{"compound": "h-BN", "system": "at a pressure of 2 GPa", "method": "rev-vdW-DF2", "electron band mass [mₑ]": 0.46}
{"compound": "WMoN2", "space_group": "P3m1", "system": "+2% biaxial strain in the (0001) plane", "method": "DFT (PBE)", "remark": "doubtful", "strain energy [meV/atom]": 14.54}
{"compound": "Hf2SnSiO8", "space_group": "I-4m2", "system": "+2% biaxial strain in the (100) plane, other dimensions held", "method": "HSE06@PBE", "calculated band gap [eV]": 4.54}
{"compound": "In₂AlN₃", "space_group": "Cmc2₁", "system": "(100) biaxial strain, ε = -1.6%", "method": "DFT (PBE)", "distance from indium to the furthest atom in its first coordination sphere [Å]": 2.182, "(100) out-of-plane strain [%]": 1.271}
{"compound": "TaSiGe₂", "space_group": "P-4m2", "method": "DFT (r2SCAN)", "lowest Γ-point phonon frequency excluding acoustic modes (imaginary reported as negative) [cm⁻¹]": 34.00}
{"compound": "WMo₃S₆Se₂", "space_group": "P-6m2", "method": "PBE+D3(BJ)", "electron band mass [mₑ]": 0.59}
{"compound": "Ga₃Al₃Sb₄As₂", "space_group": "Pmm2", "method": "DFT (r2SCAN)", "volume [Å^3/atom]": 27.0}
{"compound": "TlGaSeTe", "space_group": "P4₂/mcm", "method": "DFT (LDA)", "energy relative to the ordered Fmmm structure [meV/atom]": 0.755}
{"compound": "Nb₂Mo₂Se₇Te", "space_group": "P3m1", "method": "PBE+D3(BJ)", "calculated band gap [eV]": 0.00}
{"compound": "Co4NiSi10", "space_group": "I4/m", "system": "-2.25% biaxial strain in the (001) plane", "method": "PET-OMat-S (machine-learned potential)", "volume [Å^3/atom]": 12.7}
{"compound": "WMoS₃Se", "space_group": "Cm", "system": "(100) biaxial strain, ε = +1.5%", "method": "PET-OMat-S+D3(BJ) (machine-learned potential)", "volume [Å^3/atom]": 18.5}
{"compound": "RuNbS₄", "space_group": "P-6m2", "method": "rVV10", "density of states N(E) averaged over approximately E_F ± 0.2 eV [states/eV per atom]": 0.798, "G_Hill [GPa]": 22.16, "Hill Young's modulus E_H [GPa]": 58.72, "elastic tensor component C11 [GPa]": 153.5, "elastic tensor component C12 [GPa]": 72.11, "elastic tensor component C13 [GPa]": 12.09}